First-principles data

With r2SCAN, we obtain for O at an interstitial site in amorphous In-Ga-Zn oxide (In:Ga:Zn = 1:2:1 at. ratio) (charge 0, as a peroxide ion, with O bonded to Zn at 2.03 Å, In at 2.17 Å, and O bonded to In at 2.18 Å, In at 2.25 Å, In at 2.52 Å) (remark: a learned potential made the glass) a bond distance R_O–O of 1.528 angstrom, a maximum harmonic wavenumber ν̃_max of the defect atoms, host held fixed of 814 1/cm and a mean atoms-in-molecules (AIM) charge of that oxygen of -0.72 e.
Calculations on C on Si's site next to N on Si's site in diamond cubic Si (Fd-3m) (charge 0, C3v symmetry, local vibrational mode: the highest of 2, 2-fold degenerate) with r2SCAN yield a mode kinetic energy fraction on the defect C of 0.80, a squared amplitude of the normalized mass-weighted eigenvector on a Si atom 1.90 Å from the defect C, largest of 3 such values of 0.06, a fraction of the mode's kinetic energy on a Si atom 1.90 Å from the defect's C atom (2nd largest fraction among 3 such atoms) of 0.06 and a fraction of the mode's kinetic energy on a Si atom 1.90 Å from the defect's C atom (3rd largest fraction among 3 such atoms) of 0.06.